FeSnPb (space group Ima2), spins alternating (100) planes by HSE06 -> calculated electronic band gap 0.00 eV
AgGaSe2 (space group Fdd2) by r2SCAN -> calculated electronic band gap 0.81 eV [experiment: AgGaSe2 (I-42d): band gap = 1.8 eV]
Pt3Si (space group C2/m), -3% biaxial strain in the (100) plane, other dimensions held by HSE06 -> calculated electronic band gap 0.00 eV
FeCoMnNi (space group P2/m), on the lattice of FeCoPtNi by LDA -> calculated electronic band gap 0.00 eV
KZnSbBr2Cl4 (space group C2, monoclinic) by M05 -> calculated electronic band gap 4.97 eV
MgMoN2 (space group P63mc, hexagonal) by vdW-DF3-opt1 -> calculated electronic band gap 0.19 eV
copper indium disulfide (CuInS2) (space group Fdd2, orthorhombic), atomic ordering with I-4 symmetry by HSE06 -> calculated electronic band gap 1.24 eV [experiment: CuInS2 (I-42d): band gap = 1.55 eV (bulk)]
Sc5Ag4In (space group P4/mmm, tetragonal) by HSE06 -> calculated electronic band gap 0.00 eV
strontium titanium trioxide (SrTiO3) (space group Imma, orthorhombic) by HSE06 -> calculated electronic band gap 3.35 eV [experiment: SrTiO3 (perovskite): band gap = 3.2 eV (indirect, approximate)]
SnS2 (space group R-3m), +1.5% biaxial strain in the (10-10) plane by HSE06+D3(BJ) -> calculated electronic band gap 2.18 eV [experiment: SnS2 (P-3m1): band gap = 2.28 eV (single crystal, p-type, halogen-free vapor transport, 5% excess sulfur)]
TiSnS2Se2 (space group C2/m, monoclinic), biaxial ε_∥ = +1.6%, (100) plane by HISS -> calculated electronic band gap 0.00 eV
tin ditelluride (SnTe2) (space group P63mc, hexagonal), under uniaxial strain of -1.5% in the [0001] direction by r2SCAN+D3(BJ) -> calculated electronic band gap 0.00 eV
Mg2BiI (space group P4/mmm, tetragonal) by HSE06 -> calculated electronic band gap 0.00 eV
Cd2SeS (space group Pmc21, orthorhombic) by r2SCAN -> calculated electronic band gap 1.30 eV
SnMo2Se4Te2 (space group Cm, monoclinic) by HSE06 -> calculated electronic band gap 0.00 eV
Mo3WTe2S2Se4 (space group Pm) by HSE06 -> calculated electronic band gap 0.84 eV
AgCuCd4 (space group C2/m, monoclinic) by mBEEF -> calculated electronic band gap 0.00 eV
MgHg2STe2 (space group Cm), at 2 GPa by HSE06 -> calculated electronic band gap 0.94 eV
β2-Na2UF6 by HISS -> calculated electronic band gap 5.24 eV
Na2AlH5 (space group P4/mmm, tetragonal), biaxial ε_∥ = +1.2%, (110) plane by LDA -> calculated electronic band gap 1.38 eV
Zr4MoN5 (space group R-3m, rhombohedral) by SOGGA -> calculated electronic band gap 0.00 eV
Au8Ag3 (space group C2/m), +3% biaxial strain in the (001) plane by vdW-DF-cx -> calculated electronic band gap 0.00 eV
Ti2I5Br (space group Amm2), +2% biaxial strain in the (001) plane by PBEsol+DMFT -> calculated electronic band gap 0.00 eV
niobium(V) iodide (NbI5) (space group P-1, triclinic), at 4 GPa by HSE12 -> calculated electronic band gap 1.08 eV [experiment: NbI5 (phase not stated) at ambient pressure: band gap = 1.0 eV]
Ga4AlAsP4 (space group Imm2, orthorhombic), strained +4.5% in shear between [100] and [010] by HSE06 -> calculated electronic band gap 1.93 eV
La2Pt2SiGe3 (space group Amm2, orthorhombic), under uniaxial strain of +3% in the [001] direction by r2SCAN -> calculated electronic band gap 0.00 eV
Ag2AuGa4 (space group C2/m, monoclinic) by HSE06 -> calculated electronic band gap 0.00 eV
HgSnBi (space group I4mm, tetragonal), fixed InSnBi cell by HSE06 -> calculated electronic band gap 0.00 eV
Sc2TiC2 (space group C2/m, monoclinic), fixed Sc2MnC2 cell by PBEsol -> calculated electronic band gap 0.00 eV
In7GaSe4S4 (space group P3m1), at 0.5 GPa by rev-vdW-DF2 -> calculated electronic band gap 0.42 eV
Sb4O2S2TeSe (space group P1, triclinic) by r2SCAN+D3(BJ) -> calculated electronic band gap 0.88 eV
Y2Ni2Zn (space group Immm, orthorhombic), strained +2.25% in shear between [100] and [010] by SCAN+rVV10 -> calculated electronic band gap 0.00 eV